- amorphous InGaZnO₄ cooled from the melt at 270 K/ps, O atom (bonded to 2 In and 2 Zn; 3.83 Å from the defect) at an O vacancy (charge 0; the missing O was bonded to 1 In, 1 Ga and 1 Zn; nearest metals Ga at 1.6 Å, In at 2.4 Å, Zn at 2.5 Å, Zn at 2.8 Å and In at 3.0 Å): DFT-r2SCAN (remark: such values missed their lab check; a learned potential made the glass; it may ionize in a larger cell) ¹⁷O quadrupolar coupling constant C_Q 2.47 MHz, electric-field-gradient (EFG) asymmetry η 0.87
- am-Ga₂O₃, O atom (bonded to 3 Ga; 3.87 Å from the defect) at interstitial H (charge +1; as a hydroxyl; nearest metals Ga at 2.4 Å, Ga at 2.5 Å, Ga at 2.6 Å, Ga at 2.7 Å and Ga at 3.2 Å): DFT-r2SCAN (remark: such values missed their lab check; a learned potential made the glass) ¹⁷O quadrupolar coupling constant C_Q 5.15 MHz, electric-field-gradient (EFG) asymmetry η 0.77